Simulation summary

NiIn2SnO6 [P-6m2], +1.2% equibiaxial strain in (0001) / vdW-DF2 / electronic DOS in a window of about ±0.2 eV centered on the Fermi energy: 0.143 states/eV per atom
YSbSe3 [Immm], lattice parameters set to BiSbSe3 values / DFT (PBE) (remark: doubtful) / electronic DOS in a window of about ±0.2 eV centered on the Fermi energy: 0.303 states/eV per atom